Computed values

At the r2SCAN with HSE06 band edges level, the tin vacancy in GeO4Sn in I41md shows a N_unpaired (q = +4) of 2 and a N_unpaired (q = +2) of 2.
At the r2SCAN with HSE06 band edges level, interstitial Ca in Ca2ZnN2 in I4/mmm (remark: further charges may be stable) shows a N_unpaired (q = 0) of 2.
At the r2SCAN with HSE06 band edges level, a silver-for-germanium substitution in zinc-blende GeSi shows a N_unpaired (q = -2) of 1.
At the r2SCAN with HSE06 band edges level, C on N's site in Mg8B5N10I in Imma (site 16j at 0.14 0.12 0.1) shows a N_unpaired (q = +1) of 2.